DFT results

Task: estimate the r2SCAN+rVV10 result for one Cr adatom on the clean monoclinic ZrO2(-111) surface.
Answer: adatom–O bond length (shortest) at the most stable site 2.01 Å, perpendicular height over the clean surface's highest atom, in the most favorable site 0.34 Å, Bader charge at the lowest-energy site 0.77 e and adatom local spin magnetic moment, magnitude, by Hirshfeld analysis at the energetically most favourable site 3.77 μ_B

Q: What does r2SCAN+rVV10 give for an individual Al atom on an uncovered MgO(100) substrate?
A: The nearest-neighbour distance to O at the saddle point for the most facile hop is 2.41 Å, the perpendicular height at the transition state for the most favourable hop, referenced to the clean surface's highest atom is 2.05 Å, the net atomic charge from Bader analysis at the saddle of the easiest hop is 0.06 e and the size of the adatom's Hirshfeld spin moment at the activated state of the easiest hop is 0.54 μ_B.